Calculated properties

formula & symmetry & case & functional & remark & maximum displacement of a host atom from its unrelaxed position [Å] \\
\hline
CuAlCr$_{4}$S$_{8}$ & #216 & neutral carbon at an interstitial site ($\mathrm{C_{i}}$), supercell of 28 atoms & DFT (PBE) & - & 0.901 \\
Ca$_{6}$MnN$_{5}$ & #193 & neutral interstitial calcium ($\mathrm{Ca_{i}}$), supercell of 24 atoms & DFT (PBEsol) & - & 2.014 \\
fluorite-type CoSi2 & Fm-3m & neutral N interstitial, 24-atom cell & DFT (PBEsol) & - & 0.338 \\
MnS & #166 & neutral interstitial sulfur ($\mathrm{S_{i}}$), supercell of 28 atoms & DFT (PBEsol) & - & 0.978 \\
orthorhombic LaTaO$_{4}$ & - & neutral hydrogen at an interstitial site ($\mathrm{H_{i}}$), supercell of 24 atoms & DFT (PBEsol) & - & 0.647 \\
Mg$_{5}$Cd & #12 & neutral interstitial cadmium ($\mathrm{Cd_{i}}$), supercell of 36 atoms & DFT (PBE) & - & 2.390 \\
ScInO$_{3}$ & #161 & neutral copper at an interstitial site ($\mathrm{Cu_{i}}$), supercell of 40 atoms & DFT (PBEsol) & - & 0.295 \\
Fe & #225 & neutral hydrogen at an interstitial site ($\mathrm{H_{i}}$), supercell of 27 atoms & DFT (PBEsol) & - & 0.045 \\
KInP$_{2}$S$_{7}$ & #5 & neutral vacant sulfur site ($\mathrm{Va_{S}}$) (site 2 of 4), supercell of 33 atoms & DFT (PBE) & - & 0.907 \\
LiBr & #194 & neutral interstitial lithium ($\mathrm{Li_{i}}$), supercell of 48 atoms & DFT (PBE) & - & 0.494 \\
ordered In$_{0.25}$Ga$_{0.25}$Al$_{0.5}$N & P-42m & neutral interstitial F, supercell of 32 atoms & DFT (PBE) & - & 0.182 \\
ThTi2O6 & C2/c & neutral H interstitial, 36-atom cell & DFT (r2SCAN) & - & 0.288 \\
SnSi$_{3}$CGe$_{3}$ & #160 & neutral copper at an interstitial site ($\mathrm{Cu_{i}}$), supercell of 32 atoms & DFT (PBE) & - & 2.103 \\
Ga$_{4}$TeSe$_{2}$S & #156 & neutral interstitial gallium ($\mathrm{Ga_{i}}$), supercell of 32 atoms & PBE+D3(BJ) & - & 0.282 \\
MoAlB MAB phase & Cmcm & neutral B vacancy, 30-atom cell & DFT (r2SCAN) & - & 0.096 \\
WMoSe$_{2}$Te$_{2}$ & #156 & neutral interstitial molybdenum ($\mathrm{Mo_{i}}$), supercell of 24 atoms & rev-vdW-DF2 & - & 0.213 \\
Ga$_{2}$AsSb & #156 & neutral copper at an interstitial site ($\mathrm{Cu_{i}}$), supercell of 36 atoms & DFT (r2SCAN) & - & 0.106 \\
M'-type YTaO$_{4}$ & - & neutral vacant oxygen site ($\mathrm{Va_{O}}$) (3-fold site), supercell of 24 atoms & DFT (PBE) & - & 0.210 \\
D022 VAl$_{3}$ & - & neutral nitrogen at an interstitial site ($\mathrm{N_{i}}$), supercell of 36 atoms & DFT (PBE) & - & 0.086 \\
TiS$_{2}$ & #141 & neutral interstitial sulfur ($\mathrm{S_{i}}$), supercell of 24 atoms & DFT (PBEsol) & - & 1.089 \\
Ti$_{2}$GaC MAX phase & - & neutral oxygen at an interstitial site ($\mathrm{O_{i}}$), supercell of 32 atoms & DFT (PBEsol) & - & 0.463 \\
alpha-cristobalite SiO$_{2}$ & #92 & neutral interstitial oxygen ($\mathrm{O_{i}}$), supercell of 24 atoms & DFT (PBEsol) & - & 0.855 \\
BiSb$_{3}$S$_{3}$Te$_{3}$ & #8 & neutral interstitial sulfur ($\mathrm{S_{i}}$), supercell of 30 atoms & PBE+D3(BJ) & - & 0.903 \\
Ni & - & neutral hydrogen at an interstitial site ($\mathrm{H_{i}}$), supercell of 27 atoms & DFT (PBE) & - & 0.034 \\
In$_{2}$AlN$_{3}$ & #44 & neutral vacant nitrogen site ($\mathrm{Va_{N}}$) (next to 1 Al), supercell of 30 atoms & DFT (PBEsol) & - & 0.210 \\
TaW$_{3}$S$_{4}$Se$_{4}$ & #156 & neutral oxygen at an interstitial site ($\mathrm{O_{i}}$), supercell of 36 atoms & PBE+D3(BJ) & - & 1.366 \\
MgLa$_{6}$In & #8 & neutral interstitial lanthanum ($\mathrm{La_{i}}$), supercell of 24 atoms & DFT (PBE) & - & 2.609 \\
Mg6 S1 Se1 Te4 & C2/m & point defect $\mathrm{S_{i}}^{0}$, supercell of 36 atoms & DFT (PBEsol) & - & 0.993 \\
LaY & #160 & neutral carbon at an interstitial site ($\mathrm{C_{i}}$), supercell of 24 atoms & DFT (r2SCAN) & - & 0.136 \\
ScLaBiFeO$_{6}$ & #146 & neutral fluorine at an interstitial site ($\mathrm{F_{i}}$), supercell of 30 atoms & DFT (PBEsol) & not the ground state & 1.187 \\
Si$_{6}$Ge$_{5}$Sn & #156 & neutral interstitial germanium ($\mathrm{Ge_{i}}$), supercell of 36 atoms & DFT (PBE) & - & 2.247 \\
Rb$_{2}$S & #62 & neutral hydrogen at an interstitial site ($\mathrm{H_{i}}$), supercell of 24 atoms & DFT (PBEsol) & - & 0.255 \\